First-principles data

rock-salt YN (space group Fm-3m), (001) surface, 14.6 Å film
functional: PBEsol
surface energy: 1.12 J/m2

ThReB4 (space group Cmmm), (010) surface, 9.5 Å film
functional: r2SCAN
surface energy: 2.38 J/m2